[HISS] CeO2, (111)-oriented film, ~9 Å thick, outermost O replaced by Se: ionization potential (IP) = 7.69 eV
[HSE06+D3] LaFAt2 (No. 160), 2D form, layer count 3: calculated lowest direct band-gap energy E_dir = 3.114 eV
[DFT-r2SCAN] CaCu4P2 (P42/mnm), (001) surface, 5.6 Å film: surface energy = 1.20 J/m2
[rev-vdW-DF2] YNiAl3 (Pnma), (010) surface, 8.0 Å film (remark: doubtful: it includes the strain energy of another functional's geometry): surface energy = 1.66 J/m2